Simulation summary

According to r2SCAN ΔSCF on r2SCAN+rVV10 geometries, a Zn atom (in C2H5OZn; bonded to O, and to 2 O of the surface) of the adsorbed product of the step O-ZnEt* + N2O → O-Zn(OEt)* + N2 (earlier: ZnEt2 binds at O-H and loses Et as C2H6) on hydroxylated wurtzite ZnO(0001), with 5.6 bridging OH per nm² (coverage 0.92 per nm²) (remark: its lab check passed, but had no case like this; the slab has an unscreened polarization field; the product may have lower forms) has a Zn 2p3/2 final-state shift vs. the substrate line of 0.04 eV. At the G0W0@r2SCAN + r2SCAN relaxation energies level, Pd on Al's site in InAl3P4 (space group P-43m) (an ordered alloy) (remark: less sure for a partly filled d or f shell; the host's gap may be too narrow; not converged with the cell's size; not checked against measurements) shows a (+/0) level relative to the valence band maximum of 0.67 eV. According to HSE06-D3(BJ)//r2SCAN+rVV10, the reaction O-H* + (O)2Zr(NEtMe)2* → (O)3Zr(NEtMe)* + HNEtMe (later ligand exchange; following O-H* + Zr(NEtMe)4 → O-Zr(NEtMe)3* + HNEtMe and then O-H* + O-Zr(NEtMe)3* → (O)2Zr(NEtMe)2* + HNEtMe; the grafted Zr is bonded to four O of the surface) on hydroxylated m-ZrO<sub>2</sub>(-111) slab carrying 4.5 bridging OH groups per square nanometre (computational cell spanning 1.33 nm^2) (remark: not checked against measurements; may be largely strain; the initial surface has a lower form) has an energy of the separated products relative to the initial state of 1.56 eV and a reaction energy to the bound products, pre-desorption of -0.01 eV. According to RPBE on r2SCAN geometries, the recoil ejection of H from the surface of initially bare Mo(110), then modified (added H: 3.6 per nm²) (kick along the outward normal to the H atom, which has 3 H-Mo bonds to the surface and is outermost, 0.84 nm² cell at 0 K) (remark: the same calculation in r2SCAN missed its lab check on differences between elements' cohesive energies) has an E<sub>removal</sub> (neutral H to infinite separation, unrelaxed) of 2.93 eV. According to HISS, a Ge vacancy close to the interface of a Si<sub>0.5</sub>Ge<sub>0.5</sub> epilayer pseudomorphically strained to Si(001) (2.1 Å into the Si0.5Ge0.5 from interface 1, at a site bonded to 4 Si, Fermi level at the VBM of Si0.5Ge0.5, against Ge) (remark: one site in one model; a nearby site is lower; a lower state of another sort isn't counted; not converged with the cell's size; not checked against measurements) has a ΔE<sub>f</sub>, charge state -2 of 5.47 eV. According to PBEsol on rescaled r2SCAN geometries, interstitial He in Pd2Si (space group P-62m) (most stable site, He next to 9 Pd and 2 Si, host Si displaced off the lattice sites, He taken from He gas) (remark: not checked against measurements) has a solution energy E<sub>sol</sub> excluding zero-point energy of 2.58 eV and a dissolution energy with r2SCAN zero-point correction of 2.65 eV. At the r2SCAN ΔSCF on r2SCAN+rVV10 geometries level, a surface Hf atom (bonded to 4 O and 2 F, and to O of the adsorbate; 1.0 Å below the adsorbate-free surface's top heavy atom) beside intact adsorbed acetylacetone (enol) on fluorinated m-HfO<sub>2</sub>(001) with 7.6 bridging F/nm² (adsorbate coverage of 0.95 per nm²) (remark: its lab check passed, but had no case like this; one of several forms of this termination; the surface is metastable, as it has a lower form; its calibration, in a metal, may not carry over; less sure for a transition metal in a compound) shows a Hf 4f7/2 binding energy (referenced to the vacuum level of the adsorbate-free surface, calibrated to one measured line) of 22.68 eV. At the PBEsol on r2SCAN+rVV10 geometries level, a polar o-phase (Pca21) HfO<sub>2</sub> (111) film with 6 layers of metal ions and vacuum on both sides (polar axis c, 1 OH⁻ on the positive face and 1 H⁺ on the negative face, with 2 La for Hf and 1 O vacancy per 45 Å² cell, dopants in the outermost cation layer at the positive face) (remark: the same calculation in r2SCAN+rVV10 missed its lab check) shows a seg. energy w.r.t. mid-film (negative means favorable) of -1.390 eV per La. According to r2SCAN, ordered Y-for-Al substitution (1 per 6 Al sites) in AlN (space group P6<sub>3</sub>mc, hexagonal) (wurtzite, charge-neutral Al<sub>5</sub>YN<sub>6</sub> supercell, space group P31m) (remark: good to about 1 Å³) has a volume change per Y atom relative to the pure host of 12.6 Å3. According to a mean-field microkinetic model on rev-vdW-DF2 (worse than guessing on published processes), rhodium thermal ALD on Rh(111), metal precursor [RhCl(CO)<sub>2</sub>]2, co-reactant O<sub>3</sub> (doses: 10 Pa for 2 s then 100 Pa for 10 s, with 5 s purges) (remark: this model missed its lab check; the model has no sink for the precursor's carbon, so any that stays limits growth; by-products leave only because the model's crowding weakens their binding; unlimited, CVD-like growth from an endless supply of gas) has a net Rh atom uptake per ALD cycle at 400 °C of 230 atoms/nm². At the ωB97M-V with measured sublimation enthalpies and rev-vdW-DF2's formation energy of the solid level, the reaction 5 MoCl5(g) + 3/2 Si2Cl6(g) + 17 H2(g) → Mo5Si3(s) + 34 HCl(g) (remark: this method missed its lab check) shows a reaction enthalpy at 298 K of -2.13 eV. At the r2SCAN+rVV10 level, a C atom (in a molecule with no bond to the surface; bonded to 2 H, N and C; one of 4 alike) of intact adsorbed Zr(NEtMe)4 on α-cristobalite SiO2(101) with 2.4 OSiMe3 and 2.4 OH per nm² (coverage 0.61 per nm²) (remark: one of several forms of this termination) shows a d<sub>min</sub>(C–H) of 1.10 Å, a largest bonded C–H distance of 1.11 Å, an internuclear distance of the carbon-nitrogen bond of 1.44 Å, a r(C-C) of 1.52 Å and a z − z(top heavy atom of the adsorbate-free surface) of 4.7 Å. At the harmonic transition-state theory on rev-vdW-DF2 level, Cl loss from MoCl<sub>5</sub>* to give MoCl<sub>4</sub>* and Cl* on the Si-terminated (112) facet of tetragonal-phase MoSi<sub>2</sub> already carrying 5.6 I adatoms per nm² (periodic surface cell of 1.24 square nanometres) (remark: this method missed its lab check on clean surfaces' barriers; the surface itself rearranges; the layer rearranges into a higher form than its reference, and a lower one may exist; the search may have missed a lower arrangement of the layer) shows a base-10 logarithm of the forward reaction rate constant in s⁻¹ at 200 °C of 9.2, a base-10 logarithm of the forward reaction rate constant in s⁻¹ at 300 °C of 9.9, a base-10 logarithm of the forward reaction rate constant in s⁻¹ at 400 °C of 10.3 and a log10(k<sub>rev</sub>/s⁻¹) at 300 °C, per site at unit coverages of 10.6. According to r2SCAN, GaSb (space group F-43m, cubic) (isotropic in-plane tensile strain, (111) orientation, out-of-plane lattice spacing optimized) has an in-plane Cauchy stress (σ<sub>1</sub> + σ<sub>2</sub>)/2 under 24% biaxial strain of 9.20 GPa and an in-plane Cauchy stress (σ<sub>1</sub> + σ<sub>2</sub>)/2 under 26% biaxial strain of 8.96 GPa. At the G0W0@ωB97X-D3(BJ)//ωB97X-D3(BJ) level, gaseous InBr3(SMe2) (name: tribromo(dimethyl sulfide)indium) (remark: not checked against measurements) shows an E<sub>B</sub> of occupied level 8 (numbered from the HOMO, degenerate levels grouped) of 14.4 eV, an E<sub>B</sub> of occupied level 9 (numbered from the HOMO, degenerate levels grouped) of 15.6 eV, an E<sub>B</sub> of occupied level 10 (numbered from the HOMO, degenerate levels grouped) of 16.0 eV, an E<sub>B</sub> of occupied level 11 (numbered from the HOMO, degenerate levels grouped) of 16.7 eV, an E<sub>B</sub> of occupied level 12 (numbered from the HOMO, degenerate levels grouped) of 21.0 eV and an E<sub>B</sub> of occupied level 13 (numbered from the HOMO, degenerate levels grouped) of 23.1 eV. At the rev-vdW-DF2//r2SCAN+rVV10 level, the ligand transfer O* + SiF4 → O-SiF3* + F*, which hands F to a top Mg atom (originally bonded to 5 O) on bare MgO(100) (1.41 nm² cell) (remark: not checked against measurements; includes a rearrangement of the surface) shows an E(product) − E(separated reactants) of 0.25 eV. At the HSE06-D3(BJ)//r2SCAN+rVV10 level, the etch step H(g) → H (on the site's neighbour Si), with the surface's Si-Si parted (the first reaction of H• near the Ge-Si back bond of (*Ge)(*Si)(*SiCl)GeCl) on Cl-terminated Si<sub>0.5</sub>Ge<sub>0.5</sub>(100)-(2×1) with one Cl per dimer atom (near the site: one Si that starts bonded to Si at 2.35, Si at 2.37, Si at 2.38 and Ge at 2.41 Å, 1.22 nm² cell) (remark: its k-points omit Γ, so the gap may be too wide; one random arrangement of the alloy; the saddle may be that of another motion) shows a computed energy gap E<sub>g</sub> of the thin slab with its surface states at the transition state of 1.89 eV. According to r2SCAN with semicore states, an O atom (bonded to 2 In, 1 Ga and 1 Zn at 1.90 to 2.30 Å) in amorphous In-Ga-Zn-O (In:Ga:Zn = 3:1:1) (no defects, quench #5) (remark: such values missed their lab check; a learned potential made the glass; the sign means little, as η is near 1) has a ¹⁷O quadrupole coupling constant (C_Q) of -2.28 MHz. According to r2SCAN, a pair made of a silicon-on-gallium substitution and a manganese-on-gallium substitution in wurtzite GaN (space group P6<sub>3</sub>mc, hexagonal) (charge +1, Cs symmetry, local vibrational mode: the 7th highest of 8, in a phonon gap) has a vibration angle of the defect's Si atom with respect to the c-axis of 32 deg. According to transition-state theory with Eckart tunneling on ωB97M-V//ωB97X-D3(BJ), the ligand exchange V(N(CH<sub>3</sub>)<sub>2</sub>)4(g) + SiH<sub>2</sub>Cl<sub>2</sub>(g) → V(N(CH<sub>3</sub>)<sub>2</sub>)3Cl(g) + SiH<sub>2</sub>ClN(CH<sub>3</sub>)<sub>2</sub>(g) (remark: not checked against measurements; part of the path wasn't followed, so the barrier may be higher) has a log10 of the high-pressure-limit rate constant (cm³ molecule⁻¹ s⁻¹) at 100 °C of -19.8, a log10 of the high-pressure-limit rate constant (cm³ molecule⁻¹ s⁻¹) at 200 °C of -19.0, a log10 of the high-pressure-limit rate constant (cm³ molecule⁻¹ s⁻¹) at 300 °C of -18.5 and a log10 of the high-pressure-limit rate constant (cm³ molecule⁻¹ s⁻¹) at 400 °C of -18.1. According to harmonic transition-state theory on optB88-vdW//rev-vdW-DF2, the reaction Ta(N(CH3)2)5(NH3)* → Ta(HN(CH3)2)(N(CH3)2)4(NH2)* on N-terminated ε-TaN(10-11) (remark: the same calculation in rev-vdW-DF2 missed its lab check on barriers; further bonds break past the saddle) has a base-10 logarithm of the forward reaction rate constant in s⁻¹ at 200 °C of 5.8, a base-10 logarithm of the forward reaction rate constant in s⁻¹ at 300 °C of 6.5, a base-10 logarithm of the forward reaction rate constant in s⁻¹ at 400 °C of 7.0 and a log10 of the reverse rate coefficient in s⁻¹ at 300 °C of -2.5. According to PBEsol, diffusion of silver-site gallium via silver vacancies in Ag (space group Fm-3m, cubic) (path: the lowest for long-range travel) (remark: this method missed its lab check) has a lowest eigenvalue of the saddle-point elastic dipole tensor relative to the orientation-averaged ground state (positive for lattice expansion) of -0.4 eV, a middle principal value of the elastic dipole difference between the transition state and the orientational average of the ground state, positive for expansion of 0.5 eV and a maximum eigenvalue of the elastic dipole difference P<sub>saddle</sub> − ⟨P<sub>gs</sub>⟩, with ⟨ ⟩ the average over orientations (positive = expansive) of 5.0 eV. According to r2SCAN on HSE06 geometries, a pair made of a zinc-on-aluminum substitution and a carbon-on-aluminum substitution in corundum (Al<sub>2</sub>O<sub>3</sub>) (charge +3, spin 3/2, about C3 symmetry, nucleus: Al with 6 O at 1.81 to 2.03 Å, 1.93 Å from the atom with the most spin, mean of 3 alike) (remark: a state with opposed spins is lower; the ground state is unsure; the isotropic part lacks core polarization) has an isotropic component of the aluminum-27 hyperfine interaction of -6.81 MHz and a ²⁷Al dipolar hyperfine coupling b (A<sub>∥</sub> = a<sub>iso</sub> + 2b) of 0.31 MHz. According to harmonic transition-state theory on rev-vdW-DF2, *PF<sub>2</sub> → *PF + *F on NiAl(100) (Al-terminated) (remark: this method missed its lab check on barriers; further bonds break past the saddle) has a log10(k<sub>rev</sub>/s⁻¹) at 300 °C, per site at unit coverages of 3.0. According to ωB97X-D3(BJ), gaseous WO((CH3)3CNH)F3 has an electric dipole magnitude of 5.72 D. According to ωB97M-V/SMD//B3LYP-D4, the oxidation by aqueous H<sub>2</sub>O<sub>2</sub> of the Si–Si bond in silicon modeled as a Si(OH)<sub>3</sub>–Si(SiH<sub>3</sub>)<sub>3</sub> cluster (multistep oxidation in 1 M etchant with 3 extra explicit solvent waters) (remark: this method missed its lab check) has a reactant-complex free energy at 25 °C, referenced to the free reactants of 16.8 kJ mol⁻¹, a Gibbs free energy of the intermediate (adduct) relative to the separated reactants at 25 °C of 78.1 kJ mol⁻¹, a Gibbs energy at 25 °C of the 2nd TS (forming bond Si–O, breaking bonds Si–Si and O–O, 2 hydrogen transfers) minus that of the separated reactants of 93.2 kJ mol⁻¹ and a ΔG<sub>PC</sub> relative to isolated reactants (T = 25 °C) of -501.4 kJ mol⁻¹. At the PBEsol level, the band of the Ge-H stretch of GeH bonded to Ge and two Si (one mode per cell) at the reacting site after the step Ge2H6(g) → Ge2H5* + H* (at the two atoms of one dimer (bare Ge and bare Ge)) on (001) face of silicon (2×1 structure, rest of the surface covered with H) (slab model with a cell area of 2.4 nm²) (remark: not checked against measurements; the product may have lower forms; rough, from few k-points) shows an infrared intensity per cell, sum of the two in-plane polarizations of 30 km/mol. According to r2SCAN, one additional O atom incorporated in an amorphous W<sub>4</sub>N matrix (one structural model, energetically preferred site, distances to W: 1.99, 2.02, 2.08, 2.11 Å) (remark: a most stable site has a host atom moved to another place, and a lower one may have been missed; a learned potential made the glass) has a Bader effective charge of O of -1.23 e, an estimated partial volume per O atom of 7.9 Å3 and a largest displacement of any host atom (here N) of 4.03 Å. At the r2SCAN level, a regular As-As bond near the Al<sub>2</sub>O<sub>3</sub>/As-terminated In<sub>0.5</sub>Ga<sub>0.5</sub>As(001) interface (1.2 Å into the In0.5Ga0.5As from interface 2, the lower As-terminated (001) face of In0.5Ga0.5As against Al2O3, total charge 0, reaction: among the atoms of As-As + HF, a step that breaks As-H, As-As and Al-F and forms As-As, As-H, Al-O, Al-F, O-Al and Al-F) (remark: one path at one site in one model; a more direct path may be much lower; only H's modes are counted, with one too many at the saddle; not checked against measurements) shows a ZPE correction to E<sub>a</sub>,fwd with ordinary hydrogen (protium) of 0.066 eV, a ΔE<sub>ZPE</sub>‡ (forward, D) of 0.046 eV, a zero-point energy correction to the reverse barrier for hydrogen of 0.061 eV, a zero-point vibrational energy correction to the reverse activation barrier, deuterium isotope of 0.043 eV, a zero-point energy correction to the reaction energy, with hydrogen of 0.005 eV and a zero-point vibrational energy (ZPVE) correction to the energy of reaction, deuterium case of 0.003 eV. At the r2SCAN level, a Ga atom (bonded to 4 O; 3.55 Å from the defect) (the lower in coupling of 2 such) at an O vacancy with one H 2.2 Å away (charge -1; as H on metal; the missing O was bonded to 2 In and 1 Zn; the metals nearest to the vacant site are Zn at 1.7 Å, In at 2.0 Å, In at 2.4 Å, Zn at 2.9 Å and Ga at 3.5 Å) in amorphous In-Ga-Zn-O (In:Ga:Zn = 2:1:2) (remark: such values missed their lab check; a learned potential made the glass; metals trap two of the electrons, and in HSE06 such forms are almost never as stable as charge +1) shows a quadrupole interaction constant C_Q of the ⁷¹Ga nucleus of -19.8 MHz and an EFG asymmetry parameter η of 0.32. At the PBEsol on r2SCAN geometries level, vacancy-assisted silver migration in NiSi<sub>2</sub> (space group Fm-3m, cubic) (on the Si sublattice, in a pair with one Si vacancy) (remark: not checked against measurements; an upper bound; activation energies built on it missed their lab check) shows a 3D migration barrier of 1.21 eV and a highest saddle-point energy for solute jumps, relative to the most stable solute–vacancy pair of 1.12 eV. At the r2SCAN+rVV10 level, polar orthorhombic (Pca21) Hf0.5Zr0.5O2 with uncompensated vacancies on 3.12% of the O sites (clamped to the polar phase's (111) plane at +2% biaxial strain, in its own lowest orientation, one quasi-random Hf16Zr16O62 cell) shows a cell volume divided by the number of cation sites of 34.16 Å3 and an average biaxial film stress σ<sub>f</sub> (compressive negative) of 6.8 GPa.